DFT results

We ran r2SCAN+rVV10 on the etch step *Ga + *AsH2 + HCl(g) → *Ga-Cl + AsH3(g) (HCl turning AsH2 into AsH3; once the site has reacted with 1 HCl) on GaAs(110), with one OH on each top Ga and one H on each top As (A = 1.35 nm² per surface cell) (remark: not checked against measurements; a surface atom is also pulled from its site; the surface is metastable, as it has a lower form) and found that its net reaction energy including product desorption, relative to the separated reactants is 0.17 eV and its energy of the adsorbed product state with respect to the separated reactants is 0.02 eV.
When the reaction Ru(tmm)(CO)3 → Ru(tmm)(CO)2* + CO (Ru(tmm)(CO)3 = tricarbonyl(trimethylenemethane)ruthenium) at a full inhibitor layer of benzotriazole (bound by benzotriazole + NH2* → C6H4N3* + NH3; 3.4 per nm²), less one molecule per cell, on a-Si3N4 with an areal density of 4.3 per nm² for NH2 and 4.3 per nm² for NH (slab cell with a surface area of 1.16 nm²) is calculated with rev-vdW-DF2//r2SCAN+rVV10 (remark: not checked against measurements; its edge-sharing tetrahedra may be unusually reactive; one patch of a glass that a learned potential made; the slab has a lower form), the energy change of reaction from isolated reactants to adsorbed products is 0.68 eV and the energy of the separated products relative to the separated reactants is 0.81 eV.
We ran r2SCAN ΔSCF on an O atom (neighbours Ga at 1.83 Å (which has 5 O), Zn at 2.03 Å (4 O), In at 2.14 Å (6 O), In at 2.25 Å (5 O); 3.19 Å from the defect) at an O vacancy (charge 0; the missing O was bonded to 2 In and 1 Ga; nearest metals Ga at 1.6 Å, In at 1.8 Å, In at 2.4 Å, Ga at 3.3 Å and Zn at 3.4 Å) in melt-quenched amorphous InGaZnO4 (quench rate 3 K/ps) (remark: not checked against measurements; a learned potential made the glass) and found that its O 1s BE shift vs. mean O BE of the defect-free film is -0.01 eV.
We ran r²SCAN on O segregant at the N-terminated Rh(111)/TiN(111) coincidence interface (energetically preferred interstitial site, solute coverage of one atom per 1.00 nm², surface unit cells matched 16:13, relative rotation 13.9°, -0.4% and -0.4% strain on TiN) (remark: not checked against measurements; an idealized interface, with no sites tried inside the TiN) and found that its solute segregation energy, referenced to an interstitial site in bulk Rh (negative values favour segregation) is -0.22 eV.